First-principles data

Within PBEsol on HSE06 geometries, Sn on Si's site next to interstitial C in diamond cubic Si (Fd-3m) (charge -1, spin 1/2, about Cs symmetry, nucleus: Si with 1 C at 1.79 Å and 3 Si at 2.32 to 2.41 Å, 3.1 Å from the atom with the most spin) (remark: probably depends on the cell's size; the isotropic part lacks core polarization) is found to have a ²⁹Si isotropic hyperfine coupling constant of -50.1 MHz and an axial spin-dipolar term b of the ²⁹Si A-tensor (A∥ = a_iso + 2b) of -0.44 MHz.